Computed values

Compound  Space group  lab value  Functional  Remark  Static permittivity
ordered Hf0.5Zr0.5O2  Pban  Hf0.5Zr0.5O2 (alloy): static permittivity 61 (10 nm film, 1 kHz, zero bias, oxygen-deficient (0.1 s ozone dose), mixed orthorhombic/tetragonal, small-signal capacitance)  DFT (PBEsol)  -  59
K4ZnAs2  R-3m  -  DFT (PBE)  doubtful  9
ordered Mg0.25Cd0.5Zn0.25Te  I-4  -  DFT (PBEsol)  doubtful  11
hexagonal LaCl3  P63/m  static permittivity 9.66 (hexagonal, single crystal, along c, 293 K, IR reststrahlen reflection fit)  DFT (PBEsol)  -  9
ordered Sn0.5Si0.25Ge0.25O2  Immm  -  DFT (PBE)  doubtful  14
ordered LaBr0.5Cl2.5  Pm  -  DFT (PBEsol)  -  9
YTaO4 (yttrium tantalate)  C2/m  -  DFT (PBE)  -  24
PbSiC2  P3m1  -  DFT (PBEsol)  doubtful  15
ordered Cs0.5Rb0.5O  Imm2  -  DFT (PBEsol)  -  7
ordered AlAs0.5P0.5  P-4m2  -  DFT (r2SCAN)  -  10
ordered Mg0.5Zn0.5Al2O4  F-43m  -  DFT (PBEsol)  -  8
Ag4BrCl3  Pm-3m  -  DFT (PBEsol)  -  13
Ga2ScN3  Cm  -  r2SCAN+D3(BJ)  -  11
AlBP2  P-4m2  -  DFT (PBEsol)  doubtful  11
tetragonal perovskite lead titanate  -  static permittivity 200 (ceramic, approximate)  DFT (r2SCAN)  -  40
InGa3O6  R3  -  DFT (PBE)  -  16
LiBiO3 (lithium bismuthate)  R-3  -  DFT (PBE)  doubtful  15
B1 magnesium oxide  -  static permittivity 10 (cubic)  DFT (PBEsol)  -  10
ordered Mg0.5Zn0.5SiO3  R3  -  DFT (PBE)  -  12
zinc-blende ZnS  F-43m  static permittivity 8.3 (sphalerite, mineral)  DFT (PBEsol)  -  9
spinel magnesium thioaluminate  -  -  DFT (PBEsol)  -  10
RbLaCl4  R-3m  -  DFT (PBE)  -  10
ordered Mg0.5Zn0.5HfO3  R3  -  DFT (PBE)  -  24
BeCdSn2P4  I-4  -  r2SCAN+D3(BJ)  doubtful  13